Calculated properties

At the r2SCAN+rVV10 level, the reaction H2O(g) → OH* + H* (dissociative adsorption) at the two atoms of one dimer (bare Ge and bare Ge) on clean Si(001)-2×1 (2.36 nm² cell) shows a product-state bond length of the newly formed O–Ge bond of 1.79 Å and a product-state bond length of the newly formed H–Ge bond of 1.53 Å.